{"formula": "amorphous oxide with a metal composition of In:Ga:Zn = 1:2:1", "case": "18 In atoms, pristine, quenched model 5", "xc": "DFT (r2SCAN)", "remark": "not checked against measurements; a learned potential made the glass", "mean initial-state In 1s BE shift of the 10 atoms with 5 O nearest neighbors (vs. the overall In mean) [eV]": 0.14, "mean initial-state In 1s BE shift of the 7 atoms with 6 O nearest neighbors (vs. the overall In mean) [eV]": -0.19}